At the r2SCAN+SOC level, a neutral vacant niobium site (4-fold site) in Nb$_4$SiC$_2$ (Cmcm, #63) (42-atom cell) shows a density of states N(E) averaged over approximately E$_F$ ± 0.4 eV of 0.376 states/eV per atom.
According to TM, substitutional indium on the germanium site in Ta$_6$AlGe (tantalum aluminum germanide) (Pm$\bar{3}$, #200) (1 in 4) has a density of states N(E) averaged over approximately E$_F$ ± 0.4 eV of 1.045 states/eV per atom.
According to BEEF-vdW, substitutional zirconium on the tantalum site in Ta-W-Mo-Co compound TaWMoCo$_9$ (R3m, #160) (1 in 4) has a density of states N(E) averaged over approximately E$_F$ ± 0.4 eV of 1.012 states/eV per atom.
According to GGA-PBEsol, neutral palladium on the phosphorus site in CrPt$_4$PdP (chromium platinum palladium phosphide) (P4/mmm, #123) (28-atom cell) has a density of states N(E) averaged over approximately E$_F$ ± 0.4 eV of 0.793 states/eV per atom, a spin polarisation near the Fermi level of 56.82 %, a net spin magnetisation per cell of 10.06 Bohr magnetons and a highest spin magnetic moment among all atomic sites of 2.633 Bohr magnetons.
At the r2SCAN+D3(BJ) level, a neutral vacant platinum site in Y-Pt-Al compound YPt$_2$Al$_3$ (P$\bar{3}$m1, #164) (54-atom cell) (remark: doubtful) shows a density of states N(E) averaged over approximately E$_F$ ± 0.4 eV of 0.360 states/eV per atom.
According to HSE06, substitutional ruthenium on the tantalum site in L12 TaRh$_3$ (Pm$\bar{3}$m, #221) (1 in 8) has a density of states N(E) averaged over approximately E$_F$ ± 0.4 eV of 0.538 states/eV per atom.
At the r²SCAN level, neutral aluminum on the iron site in W-Fe-Al compound WFe$_4$Al (F$\bar{4}$3m, #216) (24-atom cell) shows a density of states N(E) averaged over approximately E$_F$ ± 0.4 eV of 0.602 states/eV per atom, a spin polarisation near the Fermi level of 15.77 %, a net spin magnetisation per cell of 29.2 Bohr magnetons and a highest spin magnetic moment among all atomic sites of 2.348 Bohr magnetons.
According to r2SCAN+rVV10, Ru2Cl5I (Amm2) has a density of states N(E) averaged over approximately E$_F$ ± 0.4 eV of 0.666 states/eV per atom.
At the OFR2 level, substitutional antimony on the indium site in L12 Pt$_3$In (Pm$\bar{3}$m, #221) (1 in 8) shows a density of states N(E) averaged over approximately E$_F$ ± 0.4 eV of 0.640 states/eV per atom.
At the MS-PBEl level, a neutral vacant nitrogen site (next to 3 Ta and 3 W) in Ta$_2$WN$_3$ (tantalum tungsten nitride) (P$\bar{6}$m2, #187) (24-atom cell) shows a density of states N(E) averaged over approximately E$_F$ ± 0.4 eV of 0.246 states/eV per atom.
According to r²SCAN, substitutional germanium on the gallium site (site 1 of 2) in Mn-Zn-Ga compound Mn$_5$ZnGa$_4$ (P4/mmm, #123) (5% Ge) has a density of states N(E) averaged over approximately E$_F$ ± 0.4 eV of 0.511 states/eV per atom, a spin polarisation near the Fermi level of -27.06 %, a net spin magnetisation per cell of 73.69 Bohr magnetons and a highest spin magnetic moment among all atomic sites of 3.350 Bohr magnetons.
According to GGA-PBEsol, ScTi$_5$N$_6$ (scandium titanium nitride) (C2/m, #12) has a density of states N(E) averaged over approximately E$_F$ ± 0.4 eV of 0.381 states/eV per atom.
According to HISS, substitutional selenium on the sulfur site (next to 3 Re) in Re$_3$SnS$_4$Te$_4$ (R3m, #160) (1 in 16) has a density of states N(E) averaged over approximately E$_F$ ± 0.4 eV of 0.315 states/eV per atom.
According to SCAN, Sn3Ge4Si5 (Cm) has a density of states N(E) averaged over approximately E$_F$ ± 0.4 eV of 0.084 states/eV per atom.
At the optB88-vdW level, Zr substituting for Hf in Hf2NiAl3 (P63/mmc) (1 in 12) shows a density of states N(E) averaged over approximately E$_F$ ± 0.4 eV of 0.837 states/eV per atom.
At the OFR2 level, CdPtRh$_2$O$_6$ (cadmium platinum rhodium oxide) (Cmmm, #65) shows a density of states N(E) averaged over approximately E$_F$ ± 0.4 eV of 0.635 states/eV per atom.
At the r²SCAN level, neutral carbon on the boron site in LaB$_2$C (R$\bar{3}$m, #166) (48-atom cell) shows a density of states N(E) averaged over approximately E$_F$ ± 0.4 eV of 0.268 states/eV per atom.
According to optB88-vdW, CuAl$_2$O$_4$ spinel has a density of states N(E) averaged over approximately E$_F$ ± 0.4 eV of 0.517 states/eV per atom, a spin polarisation near the Fermi level of -57.58 % and a highest spin magnetic moment among all atomic sites of 0.577 Bohr magnetons.
At the r²SCAN level, substitutional silver on the platinum site in Hf$_6$PtGe$_2$ (hafnium platinum germanide) (P31m, #157) (1 in 6) shows a density of states N(E) averaged over approximately E$_F$ ± 0.4 eV of 0.770 states/eV per atom.
At the r²SCAN level, substitutional copper on the iridium site in Sr-La-Ir-Ga compound SrLaIr$_2$Ga$_2$ (P$\bar{3}$m1, #164) (1 in 8) shows a density of states N(E) averaged over approximately E$_F$ ± 0.4 eV of 0.562 states/eV per atom.
At the HISS level, substitutional zinc on the aluminum site in Sc$_3$AlO (scandium aluminum oxide) (Pm$\bar{3}$m, #221) (1 in 8) shows a density of states N(E) averaged over approximately E$_F$ ± 0.4 eV of 0.546 states/eV per atom.
According to GGA-PBEsol, substitutional selenium on the carbon site (next to 4 Mo and 2 W) in ordered W$_{0.5}$Mo$_{0.5}$C (Imm2, #44) (1 in 16) has a density of states N(E) averaged over approximately E$_F$ ± 0.4 eV of 0.188 states/eV per atom.
According to SOGGA, a neutral vacant aluminum site (next to 2 N) in Ga$_6$Al$_2$N$_5$As$_3$ (P1, #1) (32-atom cell) has a density of states N(E) averaged over approximately E$_F$ ± 0.4 eV of 0.104 states/eV per atom.
According to r2SCAN+SOC, substitutional hafnium on the titanium site in epsilon-Ti$_2$N (12.5% Hf) has a density of states N(E) averaged over approximately E$_F$ ± 0.4 eV of 0.461 states/eV per atom.
At the AM05 level, Zr$_3$S (zirconium sulfide) (Cmcm, #63) shows a density of states N(E) averaged over approximately E$_F$ ± 0.4 eV of 0.752 states/eV per atom.
According to HSE06, a neutral H vacancy in Ca5Ge3H (I4/mcm) (36-atom cell) has a density of states N(E) averaged over approximately E$_F$ ± 0.4 eV of 0.411 states/eV per atom.
According to HSE06+D3(BJ), Cl substituting for S (site 1 of 2) in 4Hb-TaS2 (P63/mmc) (1 in 24) has a density of states N(E) averaged over approximately E$_F$ ± 0.4 eV of 0.435 states/eV per atom.
According to rSCAN, ordered Sn$_{0.125}$Ge$_{0.5625}$Si$_{0.3125}$ (Cm, #8) has a density of states N(E) averaged over approximately E$_F$ ± 0.4 eV of 0.070 states/eV per atom.
At the HSE06+D3(BJ) level, a neutral Se monovacancy (site 1 of 3) in Hf2Ta2S5Se3 (P3m1, trigonal) (36-atom cell) (remark: doubtful: the cell's symmetry or starting geometry may have kept it from a lower structure) shows a density of states N(E) averaged over approximately E$_F$ ± 0.4 eV of 0.405 states/eV per atom.
At the r²SCAN level, Hf substituting for Al in B2 NiAl (Pm-3m) (3.12% Hf) shows a density of states N(E) averaged over approximately E$_F$ ± 0.4 eV of 0.427 states/eV per atom.
According to r2SCAN+SOC, substitutional phosphorus on the nitrogen site (site 2 of 4) in Ga$_5$N$_4$As (R3m, #160) (1 in 16) has a density of states N(E) averaged over approximately E$_F$ ± 0.4 eV of 0.069 states/eV per atom.
At the HSE06 level, substitutional indium on the gallium site in Ca$_5$GaGe$_2$ (calcium gallium germanide) (I4/mcm, #140) (1 in 4) (remark: doubtful: the average over energy may be far from the value at the Fermi level itself, and can even change the other way) shows a density of states N(E) averaged over approximately E$_F$ ± 0.4 eV of 0.487 states/eV per atom.